First-principles data

| Crystal | Symmetry | Case | Functional | Remark | Result |
|---|---|---|---|---|---|
| vanadium platinum germanide VPtGe | P2<sub>1</sub>/m | biaxial ε<sub>∥</sub> = +1.5%, (100) plane | PET-OMat-S (machine-learned potential) | - | energy relative to the unstrained cell 4.519 meV/atom; mean in-plane stress, positive in tension 3.017 GPa |
| C<sub>3</sub>N<sub>6</sub>Sc<sub>2</sub> | C2/m | - | MS1 | - | formation energy -0.70 eV per atom |
| XA-type AlCoTi<sub>2</sub> | - | - | r2SCAN | doubtful | density 5.248 g/cm³; mean distance to the nearest neighbour 2.653 Å; lattice constant a 6.126 Å; mean distance from the Al site to its 8 nearest neighbours 2.653 Å |
| CdIn2SiAs3P | Cm | - | optB88-vdW | doubtful: it includes the strain energy of another functional's geometry | formation energy -0.16 eV per atom |
| TiSi2-type Al<sub>2</sub>Ru | - | - | PBEsol+DMFT | - | largest lasting moment of a d shell in the paramagnet 0.014 μB; largest instantaneous moment of a d shell 1.403 μB |
| barium nickel trioxide | P6<sub>3</sub>mc | under uniaxial strain of -1.5% in the [11-20] direction | HSE06 | - | calculated smallest direct gap 3.185 eV |
| cubic titanium monocarbide | - | under uniaxial strain of +0.5% in the [110] direction | LDA | - | density of states within about 0.2 eV of the Fermi level 0.148 states/eV per atom; energy relative to the unstrained cell 0.338 meV/atom; uniaxial stress, positive in tension 2.256 GPa |
| Co-Al compound Co<sub>3</sub>Al | Fm-3m | - | SCAN | - | density of states within about 0.2 eV of the Fermi level 0.763 states/eV per atom; mean Fermi velocity 3.646 10⁵ m/s; spin polarisation near the Fermi level -60.23 %; largest spin moment on one atom 2.073 μB |
| BrClSb<sub>2</sub>Se<sub>2</sub> | Cm | - | r²SCAN+D3(BJ)-ATM | - | hole mass (harmonic mean over directions) 0.911 m_e; energy of mixing from SbSeCl and SbSeBr in the P63mc structure 1.302 meV/atom |
| ILiO<sub>6</sub>Ti<sub>2</sub> | R3 | - | r²SCAN+rVV10 | - | volume 11.1 Å³ per atom |
| SiO2 | I-42d | +3% uniaxial strain along [110] | PBEsol | - | energy relative to the unstrained cell 2.044 meV/atom; uniaxial stress, positive in tension 1.449 GPa |
| MgBi4O8 | P-1 | +2% biaxial strain in the (001) plane, other dimensions held | HSE06 | without LO-TO splitting | highest zone-center phonon frequency 575 cm⁻¹ |
| barium tantalum oxide Ba<sub>2</sub>Ta<sub>2</sub>O<sub>7</sub> | C2/m | - | PBEsol | - | calculated band gap 4.34 eV |
| potassium lithium cadmium oxide KLiCdO<sub>2</sub> | C2/m | - | vdW-DF-C09 | - | calculated band gap 1.32 eV |
| Rb2Te5 | C2/m | - | HSE06 | - | calculated smallest direct gap 1.239 eV |
| BiIn<sub>2</sub>S<sub>2</sub>Sb | Cm | under uniaxial strain of -1% in the [010] direction | rVV10 | without LO-TO splitting | highest zone-center phonon frequency 249 cm⁻¹ |
| zinc titanium oxide Zn<sub>6</sub>TiO<sub>8</sub> | Fm-3m | under uniaxial strain of -1.5% in the [111] direction | PBEsol | - | energy relative to the unstrained cell 1.309 meV/atom; uniaxial stress, positive in tension -2.707 GPa |
| Ag2CdSe4 | I41/a | at 8 GPa | PBEsol | - | lowest optical phonon at the zone centre (negative if imaginary) -46.25 cm⁻¹ |
| Sr2KTl3O4 | Cm | - | rVV10 | - | mean electron effective mass 0.60 electron masses |
| FrKI2 | R-3m | +1.5% biaxial strain in the (0001) plane | HSE06+BSE | - | refractive index at 589 nm with excitons 1.937 |
| CaF<sub>6</sub>S | C2 | - | HSE06 | - | calculated smallest direct gap 6.634 eV |
| calcium magnesium niobium boride CaMgNb<sub>2</sub>B<sub>8</sub> | Immm | - | PBEsol | - | calculated band gap 0.00 eV |
| LaWN2 | P4/mmm | - | r2SCAN | - | formation energy -1.18 eV per atom |
| CN<sub>2</sub>Ta<sub>2</sub>V | Pm | - | r2SCAN | - | density 11.53 g/cm³; mean distance to the nearest neighbour 2.059 Å; lattice constant a 5.090 Å; lattice constant b 2.845 Å; lattice constant c 5.169 Å; β of the conventional cell 119.4 ° |
| manganese platinum germanide Mn<sub>2</sub>PtGe | P4/mmm | - | HSE12 | - | calculated band gap 0.00 eV |
| Cu<sub>2</sub>HgSe<sub>4</sub>Si | I-42m | - | OFR2 | doubtful: it includes the strain energy of another functional's geometry | formation energy -0.30 eV per atom |
| Ba-La-Ca-Pt compound BaLaCa<sub>2</sub>Pt | P4/mmm | - | r2SCAN | - | resistivity times mean free path, ρλ (along c) 23.25 10⁻¹⁶ Ω m² |
| Hf<sub>3</sub>SSe<sub>5</sub> | R3 | - | rVV10 | - | calculated band gap 0.52 eV |
| hafnium iridium bismuth antimonide Hf<sub>4</sub>Ir<sub>4</sub>Bi<sub>3</sub>Sb | P-43m | - | PBEsol | - | formation energy -0.66 eV per atom |
| MgTa2Se6 | Imm2 | - | MACE-MPA-0 (machine-learned potential) | - | shear modulus (Hill average) 26.02 GPa; Young's modulus (Hill average) 65.67 GPa; Poisson's ratio (Hill average) 0.262; longitudinal speed of sound in a polycrystal 3.555 km/s; transverse speed of sound in a polycrystal 2.019 km/s; elastic Debye temperature 229.0 K |
| AsGeNi<sub>6</sub> | P4/mmm | - | HSE06 | - | density of states within about 0.2 eV of the Fermi level 0.321 states/eV per atom |
| Ir-Cu-Pt compound Ir<sub>2</sub>Cu<sub>2</sub>Pt | C2/m | - | r2SCAN | without LO-TO splitting | highest zone-center phonon frequency 241 cm⁻¹ |